Calculated properties

formula & symmetry & case & method & remark & result \\
\hline
near-interface C_Si in SiO₂/4H-SiC (polar faces) & - & 1.3 Å deep in a-SiO₂ on C-face 4H-SiC (0001̄), interface 2, 4 O neighbours & HSE06 & one site in one model; involves a charge that breaks a bond of the interface's own & integrated spin density in charge state -1 1 μB; C–O bond length, the shortest bond of the C atom, in charge state -1 1.197 Å; IAO charge of the C atom, charge state -1 0.74 e; largest Hirshfeld-projected spin on any one atom, an C atom, charge state -1 0.58 μB \\
aminated monoclinic HfO2(001), with 3.8 bridging NH2 and 3.8 bridging OH per nm² & - & C atom (bonded to O and 2 C, and to N of the surface) of intact adsorbed hexafluoroacetylacetone (enol), coverage 0.95 per nm² & HSE06 ΔSCF on r2SCAN+rVV10 geometries & not checked against measurements; the surface is metastable, as it has a lower form; at best metastable, as a reacted form is lower; a bond of the surface opens & C 1s ΔBE (ref. C in gas-phase hfacH, bonded to O and 2 C, bonds to non-H atoms 1.23, 1.43 and 1.54 Å) -2.18 eV \\
aqueous H₂O₂ oxidation, with HCl participating, of the Ge–Si bond in a cluster mimicking SiGe (Ge(SiH₃)₂(OH)-SiH₃) & - & 3 additional explicit water molecules, 1 M preassociated etchant, stepwise oxidation & LC-ωPBE-D3(BJ)/SMD//B3LYP-D4 & this method missed its lab check; ωB97M-V's barriers for Ge and SiGe are far above those from measured etch rates & ΔG‡ at 25 °C (maximum rise in G from the reactants or any prior minimum) 116.6 kJ mol⁻¹; per-bond log10 TST rate (rate in s⁻¹) for 1 M preassociated etchant at T = 25 °C -7.6 \\
first intermediate in the aqueous cleavage of the Si-N bond of Si(OPO(OH)2)(OH)2-NHSiH3 (a cluster model of nitride in phosphoric acid) by HF with H3PO4 & - & 3 further explicit waters, etchant at 1 mol/L, its parts already together, associative path; at this point: adduct & B3LYP-D4/C-PCM & - & Si(central)–N(leaving) bond length 1.975 Å \\
amorphous Ga-Zn mixed oxide with a molar Ga-to-Zn ratio of 2:1 & - & O atom (bonded to 2 Ga and 2 Zn; 3.64 Å from the defect) at an O vacancy (charge 0; the missing O was bonded to 2 Ga and 1 Zn; nearest metals Zn at 1.6 Å, Ga at 1.7 Å, Ga at 2.4 Å, Ga at 3.1 Å and Ga at 3.2 Å) & LAK on r2SCAN geometries & such values missed their lab check; a learned potential made the glass & C_Q(¹⁷O) 1.62 MHz \\
glassy GeSe₂ & - & reaction Se-Se + HBr → Se-Br + H-Se of one molecule with one Se-Se bond, single bond picked as typical, 2.35 Å, attacked Se with Se/Ge neighbour counts 1/1, leaving Se with Se/Ge counts 1/1, angle 91° to the bond & r2SCAN on r2SCAN+rVV10 geometries & not checked against measurements; a learned potential made the glass; includes a lasting rearrangement of the glass & reactant complex energy with respect to the isolated molecule and the empty glass 0.01 eV \\
amorphous phase of In-Ga-Zn-O with 4:1:1 cation stoichiometry & - & O atom (bonded to 3 In and 1 Ga; 3.80 Å from the defect) at interstitial H (charge +1; as a hydroxyl; nearest metals In at 2.7 Å, Zn at 2.7 Å, Zn at 2.8 Å, In at 2.8 Å and In at 2.9 Å) & LAK on r2SCAN geometries & such values missed their lab check; a learned potential made the glass & C_Q(¹⁷O) -2.84 MHz \\
N₂H₄ adsorbed on the Rh(111) surface with 1.9 preadsorbed EtCp ligands per nm² & - & slab area 1.57 × 10⁻¹⁴ cm² per cell & r2SCAN+rVV10//rev-vdW-DF2 & the same calculation in rev-vdW-DF2 missed its lab check on clean surfaces; the slab's lower magnetic state isn't used & adsorption energy, with more negative values meaning stronger binding -1.20 eV \\
wurtzite GaN & P6₃mc, #186 & substitutional gold impurity at the gallium site (Au_Ga), charge 0, spin 1, about Cs symmetry, nucleus: N with 3 Ga at 1.88 to 1.93 Å and 1 Au at 2.12 Å, 2.12 Å from the atom with the most spin, mean of 2 alike & r2SCAN on HSE06 geometries & the ground state is unsure; in a test radical the isotropic part was over 25% off the all-electron value & a_iso(¹⁴N) 6.04 MHz; ¹⁴N anisotropic hyperfine constant b (A∥ = a + 2b) 3.15 MHz \\
reaction Mo(CH2CHCH2)Cp(CO)2* → Mo(cyclo[CCHCHCHCH])(CH2CHCH2)(CO)2* + H* on Mo(110) precovered with 11.4 O per nm² & - & slab area 1.75 × 10⁻¹⁴ cm² per cell & rev-vdW-DF2 & this method missed its lab check on clean surfaces' barriers; the layer has a lower arrangement that the search missed; the layer rearranges into a higher form than its reference, and a lower one may exist; it binds differently on the clean surface & transition-state destabilisation relative to the clean surface, both energies referenced to the gas (positive = less stable) 4.53 eV \\
cubic (zinc-blende) ZnS(110) with H₂S adsorbed two-thirds molecularly and one-third dissociatively as SH and H, at one molecule per surface Zn site & - & gain peak (mostly the umbrella of CH3 bonded to Si) in the infrared difference spectrum (after less before, reacting groups only, field normal to the surface, 20 cm-1 line width) of the step S-H* + SiMe3(NMe2) → S-SiMe3* + HNMe2, computational cell 1.2 nm² in area & r2SCAN+rVV10 & the product may have lower forms & harm. freq. 1267 cm-1 \\
AlAs & F-43m & in uniaxial strain normal to (100), lateral lattice held & r2SCAN & - & Al-As bond length (most elongated bond of this type) under a tensile strain of 0% 2.457 Å; Al-As bond length (most elongated bond of this type) under a tensile strain of 1.2% 2.467 Å; Al-As bond length (most elongated bond of this type) under a tensile strain of 3% 2.482 Å; Al-As bond length (most elongated bond of this type) under a tensile strain of 6% 2.508 Å; Al-As bond length (most elongated bond of this type) under a tensile strain of 9% 2.533 Å; Al-As bond length (most elongated bond of this type) under a tensile strain of 12% 2.560 Å \\